{"formula": "BaMgN12", "sg": "F222", "xc": "DFT-HSE06", "remark": "doubtful: the cell and its end members may not have kept one structure", "energy relative to the composition-weighted average of BaN6 and MgN6 in their Fddd forms [meV per atom]": 64.33}